{"formula": "La2InGe", "sg": "Amm2", "xc": "r2SCAN", "volume [Å³ per atom]": 30.0}
{"formula": "YZnAl4", "sg": "Cmcm", "xc": "r2SCAN", "wavelength (dip in reflectance) [nm]": 620, "reflectance (dip in reflectance) [%]": 65}
{"formula": "Ba2PdGa5", "sg": "Cmcm", "xc": "r2SCAN", "absorption of a small sphere in water (400 to 700 nm) [μm²/μm³]": 15, "absorption of a small sphere in water (700 to 1350 nm) [μm²/μm³]": 5.2}
{"formula": "K2Y2ZrSe6", "sg": "C2/m", "xc": "r2SCAN+rVV10", "gap slope with pressure [meV/GPa]": -55.1, "calculated gap slope with log volume [eV]": 1.83, "calculated least direct gap slope with log volume [eV]": 0.60, "hydrostatic bulk modulus [GPa]": 33.2}